A Zn atom (bonded to 5 O; 3.43 Å from the defect) at an O vacancy (charge 0; the missing O was bonded to 2 In and 1 Ga; nearest metals Ga at 1.6 Å, In at 1.8 Å, In at 2.4 Å, Ga at 3.3 Å and Zn at 3.4 Å) in a-InGaZnO$_4$ obtained at a quenching rate of 3 K ps⁻¹ was studied in r2SCAN (remark: such values missed their lab check; a learned potential made the glass), where its ⁶⁷Zn quadrupolar coupling constant C_Q equals -20.7 MHz and its EFG tensor asymmetry equals 0.51.